the tetragonal Mo₂B(112) surface [I4/mcm] was studied in DFT-r2SCAN, where its surface energy equals 3.25 J/m^2.
Within DFT-r2SCAN, TaCaNa₂As₃ [Pnma] is found to have an average surface energy of the equilibrium crystal shape of 0.44 J/m^2, a Wulff area fraction of the main facet family of 44 %, a Wulff shape flatness of 1.46, a degree of elongation of the equilibrium particle shape of 1.74, a Wulff crystal sphericity of 0.83 and a nanoparticle formation energy (size 5 nm) of -0.642 eV/atom.
the NbTaHf₁₀Si₂₀As₄(100) surface [P1̄] was studied in the study of adsorption in HSE06 (starting from r2SCAN's structures), where its ΔE_H* (HSE06) equals -0.20 eV, its OH adsorption energy (HSE06) equals 0.46 eV and its HSE06 adsorption energy difference E_ads(H) − E_ads(OH) equals -0.66 eV.
Within DFT-HSE06, Ag₃B₅O₉ [P2₁2₁2₁] is found to have a computed direct band gap of 3.28 eV.
Within DFT-r2SCAN, the Al₆Zr₃Ge(021) surface [Cmmm] is found to have a work function Φ of 4.19 eV.
Within DFT-r2SCAN, a V(Nb)⁰ center in Nb₄₂Hf₇Ge₂₃ [Pm] (Nb-rich) is found to have a defect formation enthalpy ΔHf of 0.00 eV.
Within DFT-r2SCAN, Co₃Th [Cmcm] (no spin) is found to have a crystallographic density Dx of 11.24 g/cc, a cohesion energy of 4.79 eV/atom and a DOS at EF of 1.429 per eV per atom.
Ti2GeN [P63/mmc] was studied in DFT-r2SCAN, where its crystallographic density Dx equals 5.94 g/cc, its E_compound − E_competing phases equals 24 meV atom⁻¹, its cohesion energy equals 5.81 eV/atom and its DOS at EF equals 0.50 per eV per atom.
TiSe₃ [P2₁/m] was studied in DFT-r2SCAN, where its computed direct band gap equals 0.21 eV.
CuN₂AsF₆ [P2₁/c] was studied in r2SCAN+rVV10, where its compression modulus equals 14 GPa.
Ni₂LaGeSb [P4/nmm] was studied in DFT-r2SCAN, where its magnetic moment per atom equals 0.00 μB per atom.
Within r2SCAN+rVV10, Ga₄In₂S₉ [P4̄n2] is found to have a V/N of 23.1 Å³/atom.
MgCaLiSiN₃ [C2/m] was studied in HSEsol, where its magnetic moment per atom equals 0.00 μB per atom.
Within HSEsol, SnCd₈Hg₄Mg₃S₁₆ [P4̄m2] is found to have a magnetic moment per atom of 0.00 μB per atom.
Within DFT-r2SCAN, HfPt7 [Fm-3m] is found to have a crystallographic density Dx of 20.39 g/cc, an E_compound − E_competing phases of 81 meV atom⁻¹, a cohesion energy of 6.30 eV/atom and a DOS at EF of 1.09 per eV per atom.
Within DD-r2SCANH with spin-orbit coupling, ZnSi₃C₂N₂ [P4̄m2] is found to have a computed band gap of 3.44 eV.